First-principles data

bare, unpassivated (1-102) surface of the α polymorph of Al2O3, Cl atom (bonded to Si, and to Al of the surface) of intact adsorbed SiMe3Cl, surface coverage 0.82 nm⁻² | r²SCAN ΔSCF on r²SCAN+rVV10 geometries (remark: not checked against measurements; at best metastable, as a reacted form is lower) | shift in chlorine 2p3/2 binding energy from that of chlorine bonded to silicon in trimethylchlorosilane (TMCS) vapor 0.23 eV | initial-state part of the Cl 2p3/2 shift (relative to Cl bonded to Si in gaseous SiMe3Cl) 1.36 eV | final-state (screening) part of the Cl 2p3/2 shift (relative to Cl bonded to Si in gaseous SiMe3Cl) -1.13 eV
clean NiSi(010) slab (Miller indices referred to the Pnma cell with b shortest), Cl atom (bonded to Ge, and to Ni of the surface; one of 2 alike) of intact adsorbed GeCl4, surface coverage 0.89 nm⁻² | PBEsol ΔSCF on r²SCAN+rVV10 geometries (remark: not checked against measurements; the thin slab distorts; the surface is metastable, as it has a lower form; partly dissociated, with a bond stretched by over 18%; at best metastable, as a reacted form is lower) | ΔBE(Cl 2p3/2) vs. Cl bonded to Ge in GeCl4(g) (adsorbate-free surface work function Φ added) -3.78 eV
bare Pt(111), Cl atom (bonded to 3 Pt of the surface) of the adsorbed product of the step MoOCl4 → MoOCl3* + Cl*, coverage 0.94 per nm² | RPBE ΔSCF on r²SCAN+rVV10 geometries (remark: not checked against measurements; the program warned about the relaxation's electronic state; the product may have lower forms) | ΔBE(Cl 2p3/2) vs. Cl bonded to Mo in MoOCl4(g) (adsorbate-free surface work function Φ added) -1.66 eV
bare Ta(110), Cl atom (bonded to Mo) of intact adsorbed MoCl5, coverage 0.81 per nm² | RPBE ΔSCF on r²SCAN+rVV10 geometries (remark: not checked against measurements; at best metastable, as a reacted form is lower; a charge-transfer final state, so the main line may lie higher) | ΔBE(Cl 2p3/2) vs. Cl bonded to H in HCl(g) (adsorbate-free surface work function Φ added) -5.28 eV
α-cristobalite SiO2(101) with 2.4 OSiMe3 and 2.4 OH per nm², Cl atom (bonded to Ta; Cl-Ta 2.32 Å; one of 4 alike) of intact adsorbed TaCl5, coverage 0.61 per nm² | HSE06 ΔSCF on r²SCAN+rVV10 geometries (remark: not checked against measurements; one of several forms of this termination) | core-level Cl 2p3/2 binding-energy shift relative to Cl bonded to Ta in gaseous TaCl5, a mean over 5 such atoms -2.06 eV
adsorbate-free (111) surface of CoSi2 with Si/Co/Si as its top three atomic layers, Cl atom (in Cl3Ta; bonded to Ta, and to Si of the surface) of reacted TaCl5 (split into Cl3Ta (on Co and Si), Cl (on Si) and Cl (on Co and Si)), surface coverage 0.91 nm⁻² | PBEsol ΔSCF on r²SCAN+rVV10 geometries (remark: not checked against measurements; other products may be lower) | ΔEB(Cl 2p3/2) + Φ(adsorbate-free surface), relative to the average over 5 Cl bonded to Ta in gaseous TaCl5 -2.08 eV
bare silicon (111) in the adatom and rest-atom (2×2) reconstruction, Cl atom (in Cl3Zr; bonded to Zr; one of 3 alike) of reacted ZrCl4 (split into Cl3Zr (on Si) and Cl (on Si)), surface coverage 0.65 nm⁻² | r²SCAN ΔSCF on r²SCAN+rVV10 geometries (remark: not checked against measurements; the real surface's full reconstruction is left out; other products may be lower) | Cl 2p3/2 core-level shift (CLS) from the line of Cl bound to Zr in gas-phase ZrCl4 -2.54 eV | initial-state term of ΔEB(Cl 2p3/2) relative to Cl attached to Zr in ZrCl4 gas -0.86 eV | electronic relaxation part of the chlorine 2p3/2 XPS shift, referenced to Cl attached to Zr in ZrCl4 vapour -1.68 eV
clean Mo(110), Cl atom (bonded to W, and to Mo of the surface; one of 2 alike) of intact adsorbed WCl5, surface coverage 0.89 nm⁻² | RPBE ΔSCF on r²SCAN+rVV10 geometries (remark: not checked against measurements; at best metastable, as a reacted form is lower) | ΔBE(Cl 2p3/2) vs. Cl bonded to H in HCl(g) (adsorbate-free surface work function Φ added) -4.12 eV